First-principles data

formula  space group  system  method  result
complex of one Sr impurity and an adjacent vacancy (CN = 4 vacant site) in polar-phase HfO2 with Δμ(O) = −4.5 eV  -  -  VASP (PBEsol, Makov-Payne)  thermal trap depth of the first electron 1.27 eV; effective U 0.336 eV
BaGaGeH  #156  face: (0 0 1)  a learned potential, on slabs that it relaxed and DFT didn't  average surface energy of the equilibrium crystal shape from slabs relaxed with a machine-learned potential rather than DFT 0.90 J/m2; area fraction of the dominant facet family in the Wulff shape (MLIP-relaxed slabs, no DFT relaxation) 37 %; equilibrium morphology flatness from MLFF-optimised slabs without DFT re-optimisation 1.01; elongation of the equilibrium crystal shape from slabs relaxed with a machine-learned potential rather than DFT 1; equilibrium morphology sphericity (slabs optimised by ML potential, not by DFT) 0.96; {001} contribution to the surface area of the equilibrium crystal shape (ECS), from slabs optimized with an ML potential rather than DFT 13 %